First-principles data

formula & space group & case & method & remark & quadrupole coupling eQVzz/h of ⁶⁷Zn [MHz] & net spin on the atom (in its Voronoi cell) [electrons] \\
\hline
wurtzite zinc oxide & - & V$_\text{Zn}$-Mg$_\text{Zn}$ associate, charge 0, spin 1, about C1 symmetry, nucleus: Zn with 4 O at 1.94 to 2.01 Å, 2.01 Å from the atom with the most spin & r2SCAN on HSE06 geometries & - & 13.8 & 0.011 \\
InGaZnO$_4$ (IGZO) & P2/m & V$_\text{Zn}$-Mg$_\text{Zn}$ associate, Ga and Zn ordered in rows, charge -1, spin 1/2, about C1 symmetry, nucleus: Zn with 4 O at 1.97 to 1.99 Å, 1.99 Å from the atom with the most spin & DD-PBE0 on HSE06 geometries & this charge is never the stable one & 10.6 & 0.002 \\